{"compound": "oxidative addition Ni(CO)₃(g) + PH₃(g) → NiH(PH₂)(CO)₃(g)", "method": "ωB97X-D3(BJ)", "Hirshfeld charge of Ni in the first reactant [e]": -0.04, "P–H bond length (reacting bond, second reactant) [Å]": 1.42, "Mayer bond order of the reacting P-H bond in the second reactant": 0.98, "net atomic charge of P in the second reactant from Hirshfeld analysis [e]": 0.02}